First-principles data

1. orthorhombic CdMgBr2I2 (Pmm2, orthorhombic): MACE-MPA-0+D3(BJ) (machine-learned potential) volume 35.5 Å³/atom
2. rhombohedral BaHfH6 (R-3m, rhombohedral), at 6 GPa: PET-OMAD-S (machine-learned potential) volume 8.3 Å³/atom